Simulation summary

compound; symmetry; theory; result
Zr3PN; #63; r²SCAN; "imaginary part of the dielectric constant due to interband transitions at 0.5 eV 44; imaginary part of the dielectric constant due to interband transitions at 0.75 eV 44; imaginary part of the dielectric constant due to interband transitions at 1 eV 42; imaginary part of the dielectric constant due to interband transitions at 1.25 eV 32; imaginary part of the dielectric constant due to interband transitions at 1.5 eV 28; imaginary part of the dielectric constant due to interband transitions at 2 eV 20"
lithium trivanadate (LiV3O8); #11; r²SCAN; "Vzz at the Li nucleus -0.124 ×10²¹ V/m²; EFG asymmetry parameter η at the Li site 0.94; magnitude of the Li quadrupole coupling constant 0.119 MHz; position of the highest-frequency peak in the lithium NQR spectrum 0.068 MHz"
Ni5Pt6; P2/m; r²SCAN; "Ni 3d contribution to N(EF) in states per eV per Ni atom 1.09; Pt 5d contribution to N(EF) in states per eV per Pt atom 0.51"
C5H3Cl2NS5; #2; r2SCAN+rVV10; "mean C Bader volume 8.9 Å^3; mean H Bader volume 6.4 Å^3; mean N Bader volume 10.7 Å^3; mean S Bader volume 25.6 Å^3; mean Cl Bader volume 28.6 Å^3"
La2ScNi2; #127; r²SCAN; "mean La Bader volume 24.2 Å^3; mean Sc Bader volume 18.9 Å^3; mean Ni Bader volume 22.9 Å^3"
LaRh4B4; #86; r²SCAN; "Vzz at the B nucleus 1.13 ×10²¹ V/m²; EFG asymmetry parameter η at the B site 0.75; magnitude of the B quadrupole coupling constant 1.11 MHz; position of the highest-frequency peak in the boron NQR spectrum 0.606 MHz"
KDyVCl6; #163; r2SCAN+U+rVV10; local magnetic moment on V excluding 4f moments 2.50 μ_B
Na8Bi2Te; #71; r2SCAN+rVV10; average electron effective mass 0.09 m₀